At the GGA-PBEsol level, L12 CrPt3 (Pm-3m) shows a net magnetization of 0.65 μ_B/atom. In the lab, CrPt3 (Pm-3m) shows a saturation moment per atom of 0.545 μB (Cu3Au type, 0 K, ordered state).
According to r2SCAN+SOC, cubic Sc4Sb3Se (Pm-3m) has a DOS near EF (about ±0.2 eV) of 0.291 states/eV per atom.
At the r2SCAN+SOC level, trigonal LaAuCdSb2 (P3m1) shows a formation energy per atom of -0.73 eV/atom.
According to r²SCAN, Ru2CuPtO8 (Immm) (-1.5% biaxial strain in the (100) plane) has a lowest optical-branch frequency at the BZ center (negative for an imaginary mode) of 35.77 1/cm.
At the SevenNet-0 (machine-learned potential) level, tetragonal YZn5Sb (P4/mmm) shows a Hill-averaged shear modulus GH of 9.58 GPa, a VRH-averaged elastic modulus E of 27.15 GPa, a c11 of 65.92 GPa, a c12 of 50.56 GPa, a c13 of 43.51 GPa and a c33 of 88.41 GPa.
According to r2SCAN+D3(BJ), NbS2 (R-3m) has a DOS near EF (about ±0.4 eV) of 0.512 states/eV per atom.
According to r2SCAN-L, monoclinic AgAl5 (C2/m) has an atomic volume of 16.2 Å³/atom.
According to r²SCAN, Ti2Ni2InBi (I-42d) (remark: doubtful) has an electron band mass of 0.82 m_e.
According to GGA-PBEsol, tetragonal K2TeBr4I2 (I4/m) (-1.5% biaxial strain parallel to (001)) has a strain-induced change in total energy of 0.757 meV/atom and an avg. in-plane stress (+ = tension) of -0.241 GPa.
According to OFR2, orthorhombic Y2PdSn (Amm2) has an atomic volume of 24.5 Å³/atom.
According to HISS, cubic MgScCuSn (F-43m) has a lowest optical-branch frequency at the BZ center (negative for an imaginary mode) of 86.32 1/cm.
According to B3LYP, trigonal BaInO6I (P312) has a calculated minimum direct band gap of 4.213 eV, a Hill-averaged shear modulus GH of 35.41 GPa, a VRH-averaged elastic modulus E of 92.59 GPa, a c11 of 170.0 GPa, a c12 of 87.10 GPa and a c13 of 42.17 GPa.
At the GGA-PBEsol level, orthorhombic Ti4AgAl3 (Pmmm) shows a DOS near EF (about ±0.2 eV) of 0.988 states/eV per atom, a Hill-averaged shear modulus GH of 57.10 GPa, a VRH-averaged elastic modulus E of 148.3 GPa, a ν (Hill average) of 0.299, a vL (polycrystal) of 6.336 km/s and a polycrystalline shear wave velocity of 3.392 km/s.
At the HSE level, Sn2Pb2S2TeSe (Pm) (+1.2% uniaxial strain along [100]) shows a calculated E_gap of 0.97 eV.
At the GGA-PBEsol level, LaIr2Ga2 (I4/mmm) shows an atomic volume of 18.4 Å³/atom.
According to HSE12s, TaOs2In (Fm-3m) (remark: doubtful) has a calculated minimum direct band gap of 1.143 eV.
According to WC, Ga4AlAs2Sb3 (Imm2) (remark: doubtful: the gap is so narrow that the bands may be crossed or inverted) has a calculated minimum direct band gap of 0.024 eV.
According to GGA-PBEsol, hexagonal NaGaSn (P63/mmc) has a formation energy per atom of -0.10 eV/atom.
At the MS-B86bl level, ZrV3P2 (I4mm) shows an atomic volume of 14.2 Å³/atom.
At the PET-OMat-S+D3(BJ) (machine-learned potential) level, K2MgZnAu2Se4 (C222) shows a Debye temperature from elastic wave velocities of 123.2 K.
At the HSE level, triclinic CdHg5S2Se4 (P1) shows an atomic volume of 28.1 Å³/atom.
According to r2SCAN+D4, monoclinic ordered In0.25Ga0.75Sb0.75As0.25 (Cm) has a DOS near EF (about ±0.2 eV) of 0.019 states/eV per atom.
At the rVV10 level, In2N (R-3m) (on the lattice of Sc2N) shows a DOS near EF (about ±0.2 eV) of 0.283 states/eV per atom.
At the GGA-PBEsol level, monoclinic SrHfNbVO8 (Cm) shows a hole conductivity effective mass (directional harmonic mean) of 2.388 m_e, a Hill-averaged shear modulus GH of 27.31 GPa, a VRH-averaged elastic modulus E of 69.83 GPa, a highest Γ-point phonon frequency of the simulation cell of 941.4 1/cm, a mixing energy relative to SrHfV2O8 and SrHfNb2O8 in the C2/m structure of 4.750 meV/atom and a ν (Hill average) of 0.279.